DFT results

CoSb₂O₃Br₂ [P1̄], isolated sheet, 2-layer-thick film
functional: HISS
remark: not the ground state
average electron effective mass: 0.49 m_0

BeZn₂Te₂Se [Cm]
functional: DFT-PBEsol
average electron effective mass: 0.14 m_0

Ba₃Hf₂O₇ [I4/mmm]
functional: DFT-r2SCAN
average electron effective mass: 0.52 m_0

β-Sn₃N₄ [P6₃/m]
functional: DFT-HSE06
average electron effective mass: 0.15 m_0

Ca₂YAgSe₄ [P2/m]
functional: DFT-r2SCAN
average electron effective mass: 0.46 m_0

ordered Hf₀.₅Zr₀.₅Si₂C₃ [Cm]
functional: DFT-r2SCAN
average electron effective mass: 0.33 m_0

LuScInF7 [Immm]
functional: vdW-DF-C09
average electron effective mass: 1.05 m_0

ordered MgAl₁.₅Ga₀.₅O₄ [R3̄m]
functional: SG4
average electron effective mass: 0.35 m_0

Hg₃Mg₆SeS₅Te₃ [P31m]
functional: DFT-r2SCAN
average electron effective mass: 0.14 m_0

BaSrSi [F4̄3m]
functional: r2SCAN+SOC
average electron effective mass: 1.19 m_0

NaAlSn₂O₆ [R3]
functional: TASK
average electron effective mass: 0.35 m_0

ZrTi₂Pt₃Si₃ [P3m1]
functional: DFT-r2SCAN
average electron effective mass: 0.51 m_0

KRb3Cu2Au2Cl4Br8 [P-4m2]
functional: DFT-PBEsol
average electron effective mass: 0.19 m_0

Ba₄HfSn₂RuO₁₂ [R3̄m]
functional: DFT-r2SCAN
remark: doubtful
average electron effective mass: 4.56 m_0

Sb2O3 [P21/c]
functional: DFT-PBEsol
average electron effective mass: 0.86 m_0

Rb₃HCl₂ [P3̄m1]
functional: mBEEF
average electron effective mass: 0.51 m_0

Zn3As2O8 [P-1]
functional: DFT-r2SCAN
average electron effective mass: 0.33 m_0

pyrochlore-type Sc₂Si₂O₇
functional: rSCAN
average electron effective mass: 1.81 m_0

HgGa₄As₄S [R3m]
functional: AM05
average electron effective mass: 0.03 m_0

BeZnTeSe [Pmc2₁]
functional: PBEsol+D3(BJ)
average electron effective mass: 0.30 m_0

Mo2SeTe3 [P2/m], sheet, 1 layer
functional: r2SCAN+rVV10
average electron effective mass: 0.59 m_0

Ba3As2S8 [P-3m1]
functional: DFT-PBEsol
average electron effective mass: 0.34 m_0

Tl2MnSnCl6 [R-3]
functional: DFT (LDA)
remark: not the ground state
average electron effective mass: 0.76 m_0

Po₆Bi₂As₄Se₃ [C2/m]
functional: r2SCAN+D3(BJ)
remark: doubtful: the gap is so narrow that the bands may be inverted
average electron effective mass: 0.05 m_0